Relaxed structures from a DFT study of the gas-phase protolysis ZrCl2I2 + HI → ZrClI3 + HCl

They can include metastable forms and fragments. Learned potentials proposed many of the starting structures.

A free molecule (2 Cl, 2 I and 1 Zr atoms, singlet), relaxed in ωB97X-D3(BJ):
5
pbc="F F F"
Zr 0.055 -0.045 0.044
Cl 2.275 0.469 0.409
Cl -0.478 -2.01 1.129
I -1.47 1.906 0.966
I -0.381 -0.32 -2.548

A free molecule (1 Cl, 3 I and 1 Zr atoms, singlet), relaxed in ωB97X-D3(BJ):
5
pbc="F F F"
Zr -0.02 0.071 -0.02
Cl -0.656 2.198 -0.641
I -2.145 -1.334 0.669
I 1.184 -1.128 -2.039
I 1.637 0.192 2.031
